We ran DFT-r2SCAN on a Co-on-Rh substitution (CoRh) in C15 LaRh2 (space group Fd-3m) (1 in every 16 substituted) and found that its cell parameter a is 7.628 Å, its average distance from the dopant site to its 6 nearest neighbors is 2.614 Å and its ΔV/V (per-atom volumes) is -0.941 %. We ran DFT-PBEsol on TiNiCu4Al2 (space group Pmmm) (under +1% of biaxial strain in the (010) plane ({100} on the underlying tetragonal axes)) and found that its cell parameter a is 3.491 Å, its unit cell dimension b is 5.260 Å and its unit-cell edge length c is 5.533 Å. When Rb2PbCd2Se4 (space group C2/m) is calculated with DFT-HSE06, the cell parameter a is 16.69 Å, the unit cell dimension b is 4.411 Å, the unit-cell edge length c is 8.266 Å, the density is 5.310 g cm⁻³, the average nearest-neighbour interatomic distance is 2.886 Å and the β (conventional cell) is 109.2 degrees. When a P-on-O substitution (PO) in BaCu2O2 (space group I41/amd) (1 in every 12 substituted) is calculated with DFT-r2SCAN, the cell parameter a is 5.791 Å, the unit-cell edge length c is 10.23 Å, the average distance from the dopant site to its 2 nearest neighbors is 2.103 Å and the ΔV/V (per-atom volumes) is 4.154 %. When an In-on-Pd substitution (InPd) (11-fold site) in Pd2Si (space group P31m) (1 in every 18 substituted) is calculated with DFT-r2SCAN, the cell parameter a is 6.581 Å, the unit-cell edge length c is 3.438 Å, the average distance from the dopant site to its 11 nearest neighbors is 2.831 Å and the ΔV/V (per-atom volumes) is 1.774 %. We ran DFT-HSE06 on Sb substituting for Si in ZnTiSiO5 (space group Cc) (1 in 4) and found that its cell parameter a is 7.206 Å, its unit cell dimension b is 8.197 Å, its unit-cell edge length c is 7.453 Å, its average distance from the dopant site to its 4 nearest neighbors is 1.938 Å and its ΔV/V (per-atom volumes) is 4.684 %. We ran DFT-r2SCAN on MgY2Se3 (space group I4/mmm) and found that its cell parameter a is 3.992 Å, its unit-cell edge length c is 17.30 Å, its density is 5.288 g cm⁻³, its average nearest-neighbour interatomic distance is 2.767 Å and its minimum nearest-neighbour distance is 2.696 Å. We ran DFT-PBEsol on a slab model of the (100) surface of NbMo2Al8 (film thickness ~14 Å, plane indexed on the ordered lattice) and found that its cell parameter a is 3.665 Å, its unit cell dimension b is 10.01 Å, its average nearest-neighbour interatomic distance is 2.625 Å and its z_max − z_min of the atomic positions is 13.00 Å. When a Sb-on-As substitution (SbAs) in IrAs3 (space group Im-3) (1 in every 24 substituted) is calculated with DFT-r2SCAN, the cell parameter a is 8.551 Å, the average distance from the dopant site to its 4 nearest neighbors is 2.591 Å and the ΔV/V (per-atom volumes) is 1.306 %. We ran DFT-PBEsol on a Pb-on-Na substitution (PbNa) (site 1 of 2) in Na2MgSnSe4 (space group I-4) (1 in every 8 substituted) and found that its cell parameter a is 6.989 Å, its unit-cell edge length c is 9.325 Å, its average distance from the dopant site to its 4 nearest neighbors is 2.973 Å and its ΔV/V (per-atom volumes) is -0.671 %. When a substitutional Au impurity (AuSb) in A7 Sb (1 in every 32 substituted) is calculated with DFT-r2SCAN, the cell parameter a is 4.298 Å, the unit-cell edge length c is 11.57 Å, the average distance from the dopant site to its 6 nearest neighbors is 2.982 Å and the ΔV/V (per-atom volumes) is -2.276 %. We ran DFT-r2SCAN on MnAu2Ag (space group I-4m2) and found that its cell parameter a is 4.033 Å, its unit-cell edge length c is 8.307 Å, its density is 13.68 g cm⁻³, its average nearest-neighbour interatomic distance is 2.852 Å and its minimum nearest-neighbour distance is 2.852 Å. We ran r2SCAN+D3(BJ) on a Bi-on-Te substitution (BiTe) (site 1 of 5) in Hf3ZrSe3Te5 (space group P3m1) (1 in every 20 substituted) and found that its cell parameter a is 3.884 Å, its unit-cell edge length c is 26.41 Å, its average distance from the dopant site to its 3 nearest neighbors is 3.065 Å and its ΔV/V (per-atom volumes) is -0.149 %. When Nb2W3Mo6 (space group C2/m) is calculated with DFT-r2SCAN, the cell parameter a is 28.61 Å, the unit cell dimension b is 4.501 Å, the unit-cell edge length c is 2.759 Å, the density is 12.30 g cm⁻³, the average nearest-neighbour interatomic distance is 2.726 Å and the β (conventional cell) is 93.64 degrees. We ran DFT-r2SCAN on an In-on-Cd substitution (InCd) (next to 2 S, 1 Se and 1 Te) in Cd6S4SeTe (space group P1) (1 in every 12 substituted) and found that its cell parameter a is 4.300 Å, its unit cell dimension b is 7.407 Å, its unit-cell edge length c is 11.30 Å, its average distance from the dopant site to its 4 nearest neighbors is 2.672 Å and its ΔV/V (per-atom volumes) is 1.332 %. We ran DFT-r2SCAN on V3AlC2 (space group P63/mmc) and found that its cell parameter a is 2.903 Å and its unit-cell edge length c is 17.87 Å. When Ge4Sb4S5Te5 (space group Cm) is calculated with rVV10, the cell parameter a is 35.26 Å, the unit cell dimension b is 4.109 Å, the unit-cell edge length c is 7.072 Å and the β (conventional cell) is 93.21 degrees. When TaNb3Ir5 (space group Imm2) is calculated with DFT-r2SCAN (remark: doubtful: the cells may differ in a second way, such as a distortion that only some of them made, so their differences needn't come from the stated change), the cell parameter a is 3.922 Å, the unit cell dimension b is 8.687 Å and the unit-cell edge length c is 8.372 Å. We ran DFT-r2SCAN on a Re-on-Ru substitution (ReRu) in double perovskite NaLa2RuO6 (1 in every 4 substituted) (remark: not the ground state) and found that its cell parameter a is 5.606 Å, its unit cell dimension b is 5.950 Å, its unit-cell edge length c is 9.751 Å, its average distance from the dopant site to its 6 nearest neighbors is 1.897 Å and its ΔV/V (per-atom volumes) is 0.257 %. When a Zn-on-Hg substitution (ZnHg) in CdHg2S3 (space group C2) (1 in every 8 substituted) is calculated with r2SCAN+D3(BJ), the cell parameter a is 6.894 Å, the unit cell dimension b is 4.123 Å, the unit-cell edge length c is 9.713 Å, the average distance from the dopant site to its 2 nearest neighbors is 2.290 Å and the ΔV/V (per-atom volumes) is -2.443 %. We ran r2SCAN+D3(BJ) on C substituting for S in orthorhombic SiS2 (space group Ibam) (1 in 24) and found that its cell parameter a is 5.457 Å, its unit cell dimension b is 9.569 Å, its unit-cell edge length c is 5.527 Å, its average distance from the dopant site to its 2 nearest neighbors is 1.828 Å and its ΔV/V (per-atom volumes) is -0.884 %. When an Al-on-Cd substitution (AlCd) (site 2 of 3) in Cd3Zn2S3Te2 (space group Cm) (1 in every 9 substituted) is calculated with DFT-r2SCAN, the cell parameter a is 13.94 Å, the unit cell dimension b is 4.240 Å, the unit-cell edge length c is 10.22 Å, the average distance from the dopant site to its 4 nearest neighbors is 2.396 Å and the ΔV/V (per-atom volumes) is -0.895 %. When an As-on-Ge substitution (AsGe) in SnGeSi (space group I-4m2) (1 in every 10 substituted) is calculated with DFT-r2SCAN, the cell parameter a is 4.182 Å, the unit-cell edge length c is 17.67 Å, the average distance from the dopant site to its 4 nearest neighbors is 2.594 Å and the ΔV/V (per-atom volumes) is 0.681 %. When a Ba-on-Sr substitution (BaSr) in SrHg3 (space group P63/mmc) (Ba doping level: 25%) is calculated with DFT-r2SCAN, the cell parameter a is 7.039 Å, the unit-cell edge length c is 5.240 Å, the average distance from the dopant site to its 12 nearest neighbors is 3.493 Å and the ΔV/V (per-atom volumes) is 2.558 %. When a Hg-on-Cd substitution (HgCd) (site 1 of 2) in Cd2Zn5Te7 (space group R3m) (1 in every 6 substituted) is calculated with DFT-r2SCAN, the cell parameter a is 4.404 Å, the unit-cell edge length c is 76.04 Å, the average distance from the dopant site to its 4 nearest neighbors is 2.802 Å and the ΔV/V (per-atom volumes) is 0.037 %. When Zn8S3Se2Te3 (space group Pm) is calculated with DFT-PBEsol, the cell parameter a is 6.965 Å, the unit cell dimension b is 4.034 Å and the unit-cell edge length c is 13.36 Å. When YSc2Zn (space group P4/mmm) is calculated with DFT-r2SCAN, the cell parameter a is 3.350 Å and the unit-cell edge length c is 8.491 Å. When Ti3Ge2 (space group P4/mbm) is calculated with DFT-r2SCAN, the cell parameter a is 6.770 Å and the unit-cell edge length c is 3.497 Å. When a Na-on-vanadium substitution (Na_V) in tetragonal VIr (1 in every 16 substituted) is calculated with DFT-PBEsol, the cell parameter a is 2.737 Å, the unit-cell edge length c is 3.622 Å, the average distance from the dopant site to its 12 nearest neighbors is 2.752 Å and the ΔV/V (per-atom volumes) is 0.855 %. We ran DFT-r2SCAN on a Rh-on-Co substitution (RhCo) in LaCoC2 (space group P41) (Rh doping level: 25%) and found that its cell parameter a is 3.893 Å, its unit-cell edge length c is 14.69 Å, its average distance from the dopant site to its 4 nearest neighbors is 2.122 Å and its ΔV/V (per-atom volumes) is 3.054 %. We ran DFT-r2SCAN on a Ge-on-In substitution (GeIn) (site 2 of 2) in In4Ga2P3Sb3 (space group P1) (1 in every 8 substituted) and found that its cell parameter a is 6.073 Å, its unit cell dimension b is 6.105 Å, its unit-cell edge length c is 9.485 Å, its average distance from the dopant site to its 4 nearest neighbors is 2.612 Å and its ΔV/V (per-atom volumes) is -0.661 %. We ran DFT-r2SCAN on Cu substituting for Zn in Sc4AuZnGa2 (space group R-3m) (1 in 4) and found that its cell parameter a is 4.733 Å, its unit-cell edge length c is 23.22 Å, its average distance from the dopant site to its 8 nearest neighbors is 2.875 Å and its ΔV/V (per-atom volumes) is -0.501 %.